formula; space group; case; theory; remark; result
AgF3; Im-3, No. 204; Cl at the F position (Cl_{F}), sublattice concentration 1/24; r2SCAN meta-GGA; -; substitution energy 1.26 eV
Ca2IrPtSn4; Amm2; -; HISS+SOC; -; mean atomic volume 22.1 Å3/atom
BaSi2; P6/mmm, No. 191; Au at the Si position (Au_{Si}), sublattice concentration 1/24; PET-OMAD-S (machine-learned potential); -; substitution energy -1.43 eV
Na2MnP2O7; P-1, No. 2; Cd at the Na position (Cd_{Na}) (5-fold site), sublattice concentration 1/8; PBEsol+DMFT; -; "highest long-lived on-site d-electron moment in the paramagnetic (PM) phase 4.880 μB; maximum equal-time d-shell moment 4.892 μB"
RuIr3; Pm-3m; -; HSEsol; -; electronic DOS in a window of about ±0.4 eV centered on the Fermi energy 0.669 states/eV per atom
PtCu5; P2/m, No. 10; -; PET-OMAD-S (machine-learned potential); -; bulk elastic modulus 168 GPa
BaMgAu2Al2; P-3m1; (11-20) surface, 9.0 Å film; DFT (PBEsol); -; electron work function 3.59 eV
ordered Mg0.25Cd0.75Te; Pm-3m, No. 221; -; PBEsol+SOC; -; mean atomic volume 26.8 Å3/atom
Pb5SSe3Te; I4mm; neutral H interstitial, 30-atom cell, from the pure elements; DFT-LDA; -; ΔEf 1.52 eV
SrIrZn2; R3m, No. 160; Ba at the Sr position (Ba_{Sr}), sublattice concentration 1/8; PET-OMat-S (machine-learned potential); -; substitution energy 0.15 eV
L12 Pu3Ga(111) surface; -; 10.3 Å thick layer; DFT (PBEsol); not the ground state; surface energy 1.29 J/m²
Rh6Zn5B(001) surface; Immm, No. 71; 12.2 Å thick layer; vdW-DF2; -; electron work function 4.96 eV
Hf2CuGe2; C2/m; (010) surface, 5.7 Å film; HSE06 hybrid DFT; -; electronic DOS in a window of about ±0.2 eV centered on the Fermi energy 0.602 states/eV per atom
LuNbO4; C2/m, No. 12; -; r2SCAN meta-GGA; -; ΔHf -3.35 eV/atom
Ir3Ni(11-20) surface; P-6m2, No. 187; 8.1 Å thick layer; HSE06 hybrid DFT; -; electronic DOS in a window of about ±0.2 eV centered on the Fermi energy 0.734 states/eV per atom
ordered LaP0.75Sb0.25; Pmmm, No. 47; C at the P position (C_{P}) (site 2 of 2), sublattice concentration 1/12; r2SCAN meta-GGA; -; substitution energy 5.08 eV
WRuB4; P-6m2, No. 187; Hf at the W position (Hf_{W}), sublattice concentration 1/4; SCAN; -; electronic DOS in a window of about ±0.4 eV centered on the Fermi energy 0.312 states/eV per atom
LaSc3Al8; Cm, No. 8; -; TM; -; electronic DOS in a window of about ±0.4 eV centered on the Fermi energy 0.575 states/eV per atom
Zr2Co2Sn; P4/mbm; -; DFT (PBEsol); -; electronic DOS in a window of about ±0.2 eV centered on the Fermi energy 0.807 states/eV per atom
Co8N(111) surface; Fm-3m, No. 225; 16.4 Å thick layer; r2SCAN meta-GGA; -; magnetic moment 1.51 Bohr magnetons per atom
CoAg3Cu2(100) surface; C2/m, No. 12; 12.3 Å thick layer; DFT (PBEsol); -; "electronic DOS in a window of about ±0.2 eV centered on the Fermi energy 0.817 states/eV per atom; degree of spin polarisation around EF -63.69 %; maximum local spin moment 1.579 μB"
Zr3N4; R-3m, No. 166; O at the N position (O_{N}) (3-fold site), sublattice concentration 1/28; r2SCAN+D3(BJ)-ATM; -; substitution energy -1.87 eV
Hf2PtSe4Te2; -; neutral Te antisite on the Se site (Te_{Se}) (site 2 of 4) in a sheet, cell size N_atoms = 27; DFT-LDA; -; electron affinity χ 4.81 eV
hexagonal GeSb4Te7; P-3m1, No. 164; Pd at the Sb position (Pd_{Sb}) (site 2 of 2), sublattice concentration 1/16; rVV10; doubtful: the moment doesn't fit the electron count, so bands are partly filled on this k-mesh; "M_tot per cell 0.561 μB; maximum local spin moment 0.160 μB"
9R-BaRuO3; R-3m; As substituting for Ru (site 2 of 2), 1 in 6; r2SCAN meta-GGA; -; substitution energy -0.13 eV
In7GaAs6Sb2; Pm; -; r2SCAN meta-GGA; -; "lattice parameter a 10.68 Å; b lattice parameter 4.359 Å; c-axis length 10.70 Å; β angle of the conventional unit cell 109.5 degrees"
Co3Ag2PdSb6; R-3, No. 148; -; GAM; -; "electronic DOS in a window of about ±0.4 eV centered on the Fermi energy 0.698 states/eV per atom; energy of mixing ΔE_mix (reference states: CoPdSb2 and CoAgSb2, both in space group P-3m1) 12.30 meV per atom"
Zr2Pd2Cu2GaAl; P-4m2, No. 115; -; HSE06 hybrid DFT; -; electronic DOS in a window of about ±0.4 eV centered on the Fermi energy 0.304 states/eV per atom
NbAu4(001) surface; I4/mmm, No. 139; 10.2 Å thick layer; r2SCAN meta-GGA; -; "nearest-neighbor distance averaged over all atoms 2.893 Å; separation of the film's two opposite outermost atomic planes 8.134 Å; shortest interatomic distance 2.874 Å"
BaBi4O6Br2; I4/mmm, No. 139; Cl at the O position (Cl_{O}) (next to 2 Bi), sublattice concentration 1/12; HSE12s; doubtful; electronic DOS in a window of about ±0.4 eV centered on the Fermi energy 0.075 states/eV per atom
Zr3S2Se3Te; -; sheet; vdW-DF-C09; -; valence band maximum below the vacuum level 5.27 eV
Co2Ni3; I4/mmm, No. 139; -; PET-OMat-S (machine-learned potential); -; bulk elastic modulus 193 GPa